## V4O7F5 (P1, triclinic)
HSE results
calculated Eg: 2.17 eV

## CrGeRuO6 (P4_2nm, tetragonal)
HSE results
calculated Eg: 1.27 eV

## PbInGaF6 (P312)
HSE results
calculated Eg: 4.23 eV

## Sr4AlP4 (P4_2/nmc, tetragonal)
r2SCAN+rVV10 results
calculated Eg: 0.00 eV

## Cs2Cu2CdBr6 (C2/m, monoclinic)
r2SCAN+rVV10 results
calculated Eg: 0.74 eV

## CsCdNpSe3 (Cmcm, orthorhombic)
HSE results
calculated Eg: 1.98 eV

## SiO2 (Pmmn)
HSE results
calculated Eg: 7.29 eV
measured: SiO2 (quartz, P3121): band gap 9.0 eV (approximate)

## KPuO2(AsO4) (P-1, triclinic)
r²SCAN results
calculated Eg: 1.52 eV

## Ba5LaSi6 (Pnma, orthorhombic)
r²SCAN results
calculated Eg: 0.00 eV

## Rh3B (Cmcm, orthorhombic)
HSE results
calculated Eg: 0.00 eV

## Ba2Pt6ZnB (R-3m)
r²SCAN results
calculated Eg: 0.00 eV

## KCdPuBr6 (P-31c, trigonal)
r2SCAN+rVV10 results
calculated Eg: 1.09 eV